DFT results

Zr4C3P (space group R-3m, No. 166) by TM => volume 14.2 Å^3/atom
TlSb2Se (space group P-1) by r2SCAN => formation energy per atom -0.08 eV per atom